Computed values

Task: estimate the HSE06-D3(BJ)//r2SCAN+rVV10 result for the reaction Mg-O-H* + LaCp3 → Mg-O-La(C5H5)2* + CpH (next cycle's ligand exchange; following O-H* + MgCp2 → O-Mg(C5H5)* + CpH and then O-Mg(C5H5)* + H2O → O-Mg(OH)* + CpH; the grafted Mg is bonded to two O and one OH of the surface) on α-cristobalite SiO2(101) with 4.9 single silanols per nm² (1.63 nm² cell) (remark: the reference surface relaxed to a lower form; the starting fragment isn't quite the equation's).
Answer: computed E$_{gap}$ (thin slab, incl. surface states, before reaction) 6.61 eV, position of the slab's highest filled level on the vacuum scale prior to the reaction step -7.89 eV, slab ε$_{LUMO}$ referenced to the vacuum level (before reaction) -1.28 eV, computed gap between the highest occupied and lowest unoccupied levels of the thin slab at the transition state (surface states included) 4.54 eV, computed E$_{gap}$ (thin slab, incl. surface states, after reaction, any gas product removed) 4.61 eV and energy of the slab's highest occupied state with respect to vacuum after reaction and desorption of any gaseous byproduct -5.94 eV

Task: estimate the HISS result for a Si dangling bond (backed by two Si and one O) with added O near the interface of HfO2/SiO2 on Si(001) (0.5 Å into the Si from interface 4, the lower (001) face of Si against SiO2) (remark: one site in one model; one charge is only metastable; a lower structure may be missing; the passivant also bonds to other atoms; includes a wider rearrangement of the stack; the same calculation in HSE06 missed its lab check).
Answer: (0/-1) charge transition level above the Si VBM -0.22 eV

Task: estimate the r2SCAN result for an O atom (bonded to 1 In and 3 Zn; 3.59 Å from the defect) at an O vacancy holding one H (charge -1; as H on metal; the missing O was bonded to 4 Zn; nearest metals Zn at 1.7 Å, Zn at 1.7 Å, Zn at 1.9 Å, Zn at 2.3 Å and Zn at 3.2 Å) in amorphous In-Zn-O with In:Zn = 1:2 (remark: such values missed their lab check; a learned potential made the glass; it may ionize in a larger cell; metals trap two of the electrons, and in HSE06 such forms are almost never as stable as charge +1).
Answer: ¹⁷O C_Q 3.26 MHz and quadrupole asymmetry parameter η 0.78

Task: estimate the r2SCAN on HSE06 geometries result for an oxygen-on-carbon substitution complexed with antisite carbon on the silicon sublattice in 3C-silicon carbide (3C polytype, charge +1, spin 1/2, about C3v symmetry, nucleus: O with 3 Si at 1.84 Å, part of the defect, 2.77 Å from the atom with the most spin) (remark: in a test radical the isotropic part was over 25% off the all-electron value).
Answer: isotropic hyperfine parameter a for ¹⁷O -45.7 MHz and anisotropic ¹⁷O hyperfine coupling constant b (A∥ = a + 2b) -1.00 MHz

Q: What does RPBE//rev-vdW-DF2 give for the conversion of Ta(CH$_3$O)$_5$(NH)* to Ta(CH$_3$OH)(CH$_3$O)$_4$N* on N-terminated ε-TaN(10$\bar{1}$1)?
A: The activation energy from the adsorbed reactant is 1.10 eV.

Task: estimate the r2SCAN+rVV10 with HSE06 band edges result for the silver interstitial in zinc-blende cadmium telluride (F$\bar{4}$3m, #216) (with the pure elements as reservoirs) (remark: a lower state may be missing; not checked against measurements).
Answer: formation energy (E$_F$ = E$_g$/2) 0.69 eV and stable charge state q at midgap E$_F$ 1 e

Task: estimate the TASK on r2SCAN geometries result for GaP (F-43m) with a substitutional beryllium concentration of 1.5×10²¹ cm⁻³ (6.25% of the gallium sublattice) (periodic array of neutral dopants, at the undoped r2SCAN lattice, no spin-orbit coupling) (remark: not checked against measurements).
Answer: number of valence-band holes per acceptor 1

Q: What does B2GP-PLYP-D3(BJ)//ωB97X-D3(BJ) give for the gas-phase dissociative ionization e⁻ + Ti(vinyl)(NMe2)3 → Ti(NMe2)3 + C2H3⁺ + 2 e⁻ (remark: not checked against measurements)?
A: The thermochemical reaction threshold ΔE(0 K) is 11.97 eV.

Task: estimate the r2SCAN on HSE06 geometries result for N on O's site next to Si on Zr's site in monoclinic ZrO2 (P21/c) (charge 0, spin 1/2, on the O site with 4 Zr at a mean 2.21 Å, about C1 symmetry, nucleus: Zr with 6 O at 2.03 to 2.26 Å and 1 N at 2.46 Å, 2.46 Å from the atom with the most spin) (remark: this charge is never the stable one; the isotropic part is numerically unsure by about 3 MHz; the isotropic part lacks core polarization; in a test radical the isotropic part was over 25% off the all-electron value).
Answer: ⁹¹Zr isotropic hyperfine coupling constant -3.13 MHz

Task: estimate the RPBE//r2SCAN+rVV10 result for a neutral Sb atom on As's site in clean (111)B surface of InAs with 2×2 reconstruction (1.92 nm² cell) (remark: r2SCAN+rVV10 missed its lab check).
Answer: segregation energy to the adatom position, referenced to the fifth layer (negative if favorable) -0.46 eV, E$_{seg}$ from atomic layer 5 to a surface-layer site carrying an adatom (negative if favourable) -0.09 eV, ΔE$_{seg}$, 5th atomic layer → threefold outermost-layer site (< 0 if favourable) -0.19 eV and total-energy difference E$_3$ − E$_5$ for segregation from the fifth to the third atomic layer -0.03 eV

Q: What does HSE06 on r2SCAN+rVV10 geometries give for (Sr, Si)-codoped w-AlN with Sr on 12.5% and Si on 12.5% of cation sites (stress-free, one quasi-random Al36Sr6Si6N48 cell, uniform polarization reversal through the layered hexagonal structure)?
A: The computed energy gap (at the transition state) is 3.19 eV.

Q: What does optB88-vdW//rev-vdW-DF2 give for the reaction SiH$_3$CH$_3$* → CH$_3$* + SiH$_3$* on Si-terminated C54-TiSi$_2$(111) precovered with 10.3 Cl per nm² (1.36 nm² cell) (remark: the same calculation in rev-vdW-DF2 missed its lab check on clean surfaces' barriers; the layer has a lower arrangement that the search missed; the barrier may be too high, as the path starts above the reactants' lowest state; the surface itself rearranges; counts from the reactant's rearranged layer; the top may be too high, as its layer is in a higher form than the reactant's; may include a further rebuilding of the surface; it binds differently on the clean surface)?
A: The transition-state energy relative to that on the clean surface, both referenced to the gas phase is 2.23 eV.

Q: What does optB88-vdW//rev-vdW-DF2 give for the reaction SiH2I2* → SiH2I* + I* on Si-terminated CoSi2(111) precovered with 1.3 iPr-amd per nm² (1.49 nm² cell, iPr-amd: N,N'-diisopropylacetamidinate) (remark: the same calculation in rev-vdW-DF2 missed its lab check on clean surfaces' barriers)?
A: The activation energy from the adsorbed reactant is 0.48 eV, the E$_a$,rev (from separately adsorbed products) is 1.63 eV and the TS energy vs. gas-phase reactant is -0.22 eV.

Task: estimate the harmonic transition-state theory on rev-vdW-DF2 result for the surface reaction N$_2$O_ads → N$_2$_ads + O_ads on Mo(110) with 1.7 × 10¹⁴ cm⁻² of preadsorbed C$_6$H$_6$ (1.75 nm² cell) (remark: this method missed its lab check on clean surfaces' barriers).
Answer: 300 °C reverse rate constant per site at unit coverages, log10(k/s⁻¹) -15.7 and log10(reaction probability per collision from the gas) at 300 °C, site blocking by the layer ignored 0.0

Task: estimate the PBE0-D3(BJ)//ωB97X-D3(BJ) result for the gas-phase ligand exchange Ru(Me-amd)2(CO)2 + AlCl3 → Ru(Me-amd)Cl(CO)2 + Al(Me-amd)Cl2 (Me-amd: N,N'-dimethylacetamidinate) (remark: not checked against measurements).
Answer: ΔH$_{TS}$ (298 K, singlet, step 1 of 2, vs. separated reactants) -140.8 kJ/mol

Q: What does HSE06 give for a silicon-on-aluminum substitution complexed with a carbon-on-oxygen substitution in alpha-aluminum oxide (R$\bar{3}$c, #167) (charge +2, spin 1/2, about C1 symmetry, nucleus: Al with 5 O at 1.84 to 1.98 Å and 1 C at 2.09 Å, 2.09 Å from the atom with the most spin) (remark: the isotropic part lacks core polarization)?
A: The smallest-magnitude principal component of A(²⁷Al) is 23.3 MHz, the principal ²⁷Al hyperfine coupling of second-largest magnitude is 23.7 MHz and the principal ²⁷Al hyperfine coupling of largest magnitude is 42.1 MHz.

Q: What does r2SCAN+rVV10 give for a C atom (bonded to H and 2 C; one of 5 alike) of intact adsorbed aniline on bare Cu2O(111) (coverage 0.81 per nm²) (remark: another termination may be more stable; the surface is metastable, as it has a lower form; includes a rearrangement of the slab)?
A: The carbon–hydrogen bond length is 1.08 Å, the internuclear distance of the carbon-carbon bond is 1.39 Å and the vertical position with respect to the top non-H surface atom prior to adsorption is 2.5 Å.

Q: What does r2SCAN give for aluminum and vanadium co-doped HfO$_2$, antipolar orthorhombic phase (Pbca), at 6.25% and 6.25% of cation sites, respectively (stress-free, one quasi-random Hf28Al2V2O64 cell) (remark: not checked against measurements)?
A: The energy relative to the polar orthorhombic Pca2_1 phase is 25.4 meV per formula unit.

Q: What does r2SCAN give for an O atom (bonded to 2 In and 2 Zn; 3.71 Å from the defect) at an O vacancy holding one H (charge -1; as H on metal; the missing O was bonded to 2 In, 1 Ga and 1 Zn; nearest metals Ga at 1.9 Å, Zn at 2.1 Å, In at 2.2 Å, In at 2.4 Å and In at 3.6 Å) in In-Ga-Zn oxide (amorphous, 3:2:1 metal atomic ratio) (remark: such values missed their lab check; a learned potential made the glass; it may ionize in a larger cell; metals trap two of the electrons, and in HSE06 such forms are almost never as stable as charge +1)?
A: The ¹⁷O C_Q is -1.72 MHz and the quadrupole asymmetry parameter η is 0.54.

Task: estimate the optB88-vdW on rev-vdW-DF2 geometries result for an ordered monolayer of the carboxylic acid C11H5F17O2 (R-COOH → RCOO* + H*, R = 1H,1H,2H,2H-perfluorodecyl, H* on a surface anion) on bare MgO(100) (3.79 molecules per nm², 2 per cell) (remark: this kind of calculation missed its lab check; such changes were mostly too negative).
Answer: ΔΦ (vacuum level shift, no band bending) 2.85 eV

Task: estimate the LC-ωPBE-D3(BJ)/SMD//B3LYP-D4 result for the Zr-O bond-breaking step in wet etching of ZrO$_2$ (modeled by the Zr(OH)$_3$-OZr(OH)$_3$ cluster) by liquid water (2 further explicit waters, in pure water, hydrolysis) (remark: this method missed its lab check; the change with temperature is unreliable; rough, as its top isn't a saddle; the metal has fewer neighbors than in many solids, so may react far more easily than its film; the metal may hold too few waters; ωB97M-V's barriers on metals are below measured ones; forms with a further bridge, which can be much lower, were left out).
Answer: log10 of the Eyring rate constant per bond (s⁻¹) in pure water at 80 °C 5.6 and log10 of the Eyring rate constant per bond (s⁻¹) in pure water at 160 °C 6.9

Task: estimate the r2SCAN on r2SCAN+rVV10 geometries result for a surface W atom (bonded to 10 W, and to 2 C of the adsorbate; level with the adsorbate-free surface's top heavy atom; one of 2 alike) beside intact adsorbed RuCp2 on pristine tungsten (110) substrate (coverage 0.88 per nm²) (remark: partly dissociated, with a bond stretched by over 18%).
Answer: ground-state q$_{Bader}$(W) 0.27 e, net Bader charge of the core-ionized tungsten atom, core-hole charge included -0.33 e and range of initial-state W 4f7/2 core-level shifts among like atoms (max − min) 0.29 eV

Task: estimate the finite-field PBEsol result for those unreacted N-H bonds that were held in place (2 per cell) around the step N-H* + HfCl4 → N-HfCl3* + HCl on aminated m-HfO$_2$(001) carrying 3.8 μ2-NH$_2$ and 3.8 μ2-OH per nm² (1.1 nm² cell) (remark: not checked against measurements; each bond is taken as a local mode).
Answer: total IR intensity of their stretching modes before the reaction step (electric field normal to the surface) 4 km/mol

Q: What does HSE06 on r2SCAN geometries give for an In atom (neighbours O at 2.06, 2.09, 2.10, 2.15 and 2.28 Å; nearest metal Zn at 2.66 Å; 4.02 Å from the defect) at an O vacancy with one H 2.8 Å away (charge 0; as H on metal; the missing O was bonded to 2 In, 1 Ga and 1 Zn; the metals nearest to the vacant site are In at 1.2 Å, Zn at 1.9 Å, Ga at 2.5 Å, In at 3.2 Å and Zn at 3.4 Å) in amorphous In-Ga-Zn oxide (In:Ga:Zn = 1:3:6) (remark: a learned potential made the glass; it may ionize in a larger cell; this form is never the stable one in HSE06)?
A: The s-orbital spin population in the atom's PAW sphere is 0.005 electrons, the atomic p spin population (PAW sphere) is 0.001 electrons and the on-site d spin population (PAW sphere) is 0.001 electrons.